formula; system; theory; shortest distance from the molecule's Cl to the surface's Co [angstrom]; shortest distance from the molecule's Hf to the surface's O [angstrom]; Δz of the precursor's Hf from the undisturbed layer's top heavy atom, positive above it [angstrom]; net Bader charge on the adsorbed molecule [e]
wurtzite CoO(0001) with 5.7 bridging OH per nm² (a model of native cobalt oxide); "HfCl4 adsorbed on a full inhibitor layer of (dimethylamino)trimethylsilane (bound by SiMe3(NMe2) + H* → SiC3H9* + C2H7N; 2.8 per nm²), less one molecule per cell,, in-plane cell area 1.40 nm²"; r2SCAN+rVV10; 2.29; 2.04; -0.5; -0.15